DFT results

* otherwise H-saturated Si(110) surface, band of the Si-H stretch of SiH bonded to Ge and two Si (one mode per cell) at the reacting site after the step Si2H6(g) → Si2H5* + H* (at two bonded surface atoms (bare Ge and bare Ge)), cell area 1.3 nm²: r2SCAN+rVV10 (remark: the product may have lower forms) mean length of the stretching bonds 1.494 Å, Cartesian force constant between the bond's two atoms (along the bond) 15.9 eV/Å²
* amorphous SiO2 with 4.1 OH per nm², band of the Hf-Cl stretch of Cl bonded to Hf (one mode per cell) at the reacting site before the step O-H* + (O)2HfCl2* → (O)3HfCl* + HCl (earlier: HfCl4 binds at O-H and loses Cl as HCl, then the grafted group loses Cl as HCl to another O-H), 1.5 nm² cell: rev-vdW-DF2 (remark: one small patch, and a learned potential made the glass) mean length of the stretching bonds 2.317 Å